Computed values

The reaction O-H* + MoO2Cl2 → O-MoO2Cl* + HCl at a full inhibitor layer of CF3COOH (bound by CF3COOH + OH* → C2O2F3* + H2O; 3.4 per nm²), less one molecule per cell, on a-SiO₂ with an OH site density of 4.1 sites/nm² (1.45 nm² cell, gas at 10 Pa) was studied in transition-state theory on rev-vdW-DF2//r²SCAN+rVV10 (remark: not checked against measurements; one patch of a glass that a learned potential made; the slab has a lower form; with estimated vibrations), where its log10 of the net rate per site in s⁻¹, ignoring competing reactions (250 °C) equals -6.1, its log10 of the net rate per site in s⁻¹, ignoring competing reactions (400 °C) equals -5.0 and its log10 of the net rate per site in s⁻¹, ignoring competing reactions (550 °C) equals -4.3.
Within transition-state theory on PBE0-D3(BJ), the gas-phase reaction InH2(vinyl) → InH3 + C2H2 (remark: not checked against measurements) is found to have a log10 of the high-pressure rate constant in s⁻¹ (200 °C) of -10.7, a log10 of the high-pressure rate constant in s⁻¹ (300 °C) of -6.5 and a log10 of the high-pressure rate constant in s⁻¹ (400 °C) of -3.5.
The reaction SiH4(g) → SiH3* + H* (dissociative adsorption) at the two atoms of one dimer (bare Si and bare Si) on bare Si(001)-2×1 surface with one Sn atom buried just below the reaction site (2.36 nm² cell) was studied in r²SCAN+rVV10, where its zero-point correction to the activation barrier (from the adsorbed state) equals -0.02 eV, its zero-point correction to the transition-state energy (relative to the separated reactants) equals 0.02 eV, its zero-point correction to the adsorption energy before reaction equals 0.04 eV and its zero-point correction to the reaction energy (from the separated reactants to the product) equals 0.06 eV.
Within HSE06-D3(BJ) on r²SCAN+rVV10 geometries, a parallel InSe homobilayer undergoing a sliding-induced stacking transition from AbbA BccB to AbbA CaaC (at -1% biaxial strain, sites lettered from the bottom, anions in capitals) (remark: not checked against measurements) is found to have a change in the electrostatic potential step (vacuum above minus below) of 6.9 mV and a switchable 2D polarization (half the magnitude of the change in the vertical dipole per area) of 0.030 pC/m.
Within HSE06 on r²SCAN geometries, an O atom (bonded to 1 In and 3 Zn; 3.26 Å from the defect) at an O vacancy (charge 0; the missing O was bonded to 1 In, 1 Ga and 1 Zn; nearest metals Ga at 1.4 Å, In at 1.8 Å, Zn at 2.5 Å, In at 3.5 Å and In at 3.5 Å) in amorphous In-Ga-Zn oxide (In:Ga:Zn = 1:1:4) (remark: such values missed their lab check; a learned potential made the glass; the sign means little, as η is near 1) is found to have a quadrupole coupling C_Q of ¹⁷O of 1.52 MHz.
Within r²SCAN-D4/SMD//B3LYP-D4, the aqueous reaction HF + SiH(OH)(SiH3)(SnH3) → SiF(OH)(SiH3)(SnH3) + H2 (undissociated molecules at 1 mol/L in pure water, no explicit solvent) (remark: checked against only a few measurements; the continuum hydrates HF too weakly) is found to have a Gibbs energy of reaction at 25 °C of -112.2 kJ/mol.
Within r²SCAN+rVV10//rev-vdW-DF2, CH₃N(CH)CH on the mixed aluminum/rhodium-terminated RhAl (110) surface (remark: the same calculation in rev-vdW-DF2 missed its lab check) is found to have a formation energy (against CH4(g), NH3(g) and H2(g)) of 4.32 eV.
Within RPBE//rev-vdW-DF2, the reaction iPr-amd* → CH3CH(CH2)NC(CH3)NCH(CH3)CH3* + H* on Al/Ni-terminated NiAl(110) (iPr-amd: N,N'-diisopropylacetamidinate) (remark: not checked against measurements) is found to have a reaction energy (each species adsorbed separately) of 0.64 eV.